{"compound": "unsupported 6-cation-layer (111) slab cleaved from ferroelectric o-ZrO₂ (Pca21)", "system": "polar axis c, with 1 × (OH⁻ added on the positive face and H⁺ added on the negative face), doped with 1 Sr for Zr and 1 O vacancy per 46 Å² cell, dopants in the outermost cation layer at the polarization's negative face", "method": "r²SCAN+rVV10", "remark": "not checked against measurements; includes a lasting rearrangement of the host", "mean doping-induced bond-vector change in cation layer 1 from the positive polar face [Å]": 0.00, "mean doping-induced bond-vector change in cation layer 2 from the positive polar face [Å]": 0.01, "mean doping-induced bond-vector change in cation layer 3 from the positive polar face [Å]": 0.01, "mean doping-induced bond-vector change in cation layer 4 from the positive polar face [Å]": 0.02, "mean doping-induced bond-vector change in cation layer 5 from the positive polar face [Å]": 0.12, "mean doping-induced bond-vector change in cation layer 6 from the positive polar face [Å]": 0.68}
{"compound": "unsupported 6-cation-layer (001) slab cleaved from ferroelectric o-Hf₀.₅Zr₀.₅O₂ (Pca21)", "system": "polar axis c, Hf and Zr in alternate planes, 1×2 cell, with 2 × (OH⁻ added on the positive face and H⁺ added on the negative face), doped with 2 Lu for Hf and 1 O vacancy per 53 Å² cell, dopants in the outermost cation layer at the polarization's positive face", "method": "r²SCAN+rVV10", "remark": "not checked against measurements; includes a lasting rearrangement of the host", "mean doping-induced bond-vector change in cation layer 1 from the positive polar face [Å]": 0.52, "mean doping-induced bond-vector change in cation layer 2 from the positive polar face [Å]": 0.22, "mean doping-induced bond-vector change in cation layer 3 from the positive polar face [Å]": 0.07, "mean doping-induced bond-vector change in cation layer 4 from the positive polar face [Å]": 0.02, "mean doping-induced bond-vector change in cation layer 5 from the positive polar face [Å]": 0.01, "mean doping-induced bond-vector change in cation layer 6 from the positive polar face [Å]": 0.00}
{"compound": "freestanding (101)-oriented tetragonal ZrO₂ (P42/nmc) thin film with a thickness of 6 cation layers", "system": "indexed on a 3.6 × 3.6 × 5.2 Å cell, with 2 H2O taken up on each face, doped with 1 Al for Zr and 1 interstitial H per 45 Å² cell, dopants in the middle layers", "method": "r²SCAN+rVV10", "remark": "not checked against measurements; the doped film is only metastable", "mean doping-induced bond-vector change in cation layer 1 from the surface, averaged over both faces [Å]": 0.15, "mean doping-induced bond-vector change in cation layer 2 from the surface, averaged over both faces [Å]": 0.14, "mean doping-induced bond-vector change in cation layer 3 from the surface, averaged over both faces [Å]": 0.19}
{"compound": "unsupported 6-cation-layer (001) slab cleaved from ferroelectric o-HfO₂ (Pca21)", "system": "polar axis c, 1×2 cell, with 2 × (OH⁻ added on the positive face and H⁺ added on the negative face), doped with 2 Sm for Hf and 1 O vacancy per 52 Å² cell, dopants in the outermost cation layer at the polarization's positive face", "method": "r²SCAN+rVV10", "remark": "not checked against measurements; includes a lasting rearrangement of the host", "mean doping-induced bond-vector change in cation layer 1 from the positive polar face [Å]": 0.66, "mean doping-induced bond-vector change in cation layer 2 from the positive polar face [Å]": 0.24, "mean doping-induced bond-vector change in cation layer 3 from the positive polar face [Å]": 0.07, "mean doping-induced bond-vector change in cation layer 4 from the positive polar face [Å]": 0.03, "mean doping-induced bond-vector change in cation layer 5 from the positive polar face [Å]": 0.01, "mean doping-induced bond-vector change in cation layer 6 from the positive polar face [Å]": 0.01}
{"compound": "unsupported 6-cation-layer (001) slab cleaved from ferroelectric o-ZrO₂ (Pca21)", "system": "polar axis c, 1×2 cell, with 2 × (OH⁻ added on the positive face and H⁺ added on the negative face), doped with 2 Dy for Zr and 1 O vacancy per 53 Å² cell, dopants in the outermost cation layer at the polarization's positive face", "method": "r²SCAN+rVV10", "remark": "not checked against measurements; includes a lasting rearrangement of the host", "mean doping-induced bond-vector change in cation layer 1 from the positive polar face [Å]": 0.74, "mean doping-induced bond-vector change in cation layer 2 from the positive polar face [Å]": 0.27, "mean doping-induced bond-vector change in cation layer 3 from the positive polar face [Å]": 0.09, "mean doping-induced bond-vector change in cation layer 4 from the positive polar face [Å]": 0.03, "mean doping-induced bond-vector change in cation layer 5 from the positive polar face [Å]": 0.02, "mean doping-induced bond-vector change in cation layer 6 from the positive polar face [Å]": 0.01}
{"compound": "freestanding (111)-oriented monoclinic HfO₂ (P21/c) thin film with a thickness of 6 cation layers", "system": "bare, doped with 2 Al for Hf and 1 O vacancy per 49 Å² cell, dopants in the outermost cation layer", "method": "r²SCAN+rVV10", "remark": "not checked against measurements", "average bond-vector change from doping in cation layer 1, counting from the doped side [Å]": 0.67, "average bond-vector change from doping in cation layer 2, counting from the doped side [Å]": 0.13, "average bond-vector change from doping in cation layer 3, counting from the doped side [Å]": 0.03, "average bond-vector change from doping in cation layer 4, counting from the doped side [Å]": 0.01, "average bond-vector change from doping in cation layer 5, counting from the doped side [Å]": 0.01, "average bond-vector change from doping in cation layer 6, counting from the doped side [Å]": 0.01}
{"compound": "free-standing β-Ga₂O₃ (100) slab (C2/m phase) with 6 cation layers", "system": "indexed on a 12.2 × 3.0 × 5.8 Å cell, 2×1 cell, bare, doped with 1 Si for Ga and 1 N for O per 35 Å² cell, dopants in the second cation layer", "method": "r²SCAN+rVV10", "remark": "not checked against measurements", "average bond-vector change from doping in cation layer 1, counting from the doped side [Å]": 0.05, "average bond-vector change from doping in cation layer 2, counting from the doped side [Å]": 0.13, "average bond-vector change from doping in cation layer 3, counting from the doped side [Å]": 0.05, "average bond-vector change from doping in cation layer 4, counting from the doped side [Å]": 0.02, "average bond-vector change from doping in cation layer 5, counting from the doped side [Å]": 0.01, "average bond-vector change from doping in cation layer 6, counting from the doped side [Å]": 0.00}
{"compound": "unsupported 6-cation-layer (001) slab cleaved from ferroelectric o-Hf₀.₅Zr₀.₅O₂ (Pca21)", "system": "polar axis c, Hf and Zr in alternate planes, 1×2 cell, with 2 × (OH⁻ added on the positive face and H⁺ added on the negative face), doped with 1 Ba for Hf and 1 O vacancy per 53 Å² cell, dopants in the outermost cation layer at the polarization's negative face", "method": "r²SCAN+rVV10", "remark": "not checked against measurements", "mean doping-induced bond-vector change in cation layer 1 from the positive polar face [Å]": 0.00, "mean doping-induced bond-vector change in cation layer 2 from the positive polar face [Å]": 0.01, "mean doping-induced bond-vector change in cation layer 3 from the positive polar face [Å]": 0.02, "mean doping-induced bond-vector change in cation layer 4 from the positive polar face [Å]": 0.06, "mean doping-induced bond-vector change in cation layer 5 from the positive polar face [Å]": 0.29, "mean doping-induced bond-vector change in cation layer 6 from the positive polar face [Å]": 0.63}